We ran r2SCAN+D3(BJ) on Ca3MgO4 (Cmmm) and found that its volume is 12.5 Å3/atom.

We ran r2SCAN meta-GGA on rhombohedral MgPb4Se2Te3 (R3m) and found that its volume is 30.9 Å3/atom.

We ran r2SCAN meta-GGA on Ba4TeSe3 (R-3m) and found that its volume is 38.4 Å3/atom.

When MgCd5Te6 (C222) is calculated with r2SCAN+D3(BJ), the volume is 34.4 Å3/atom.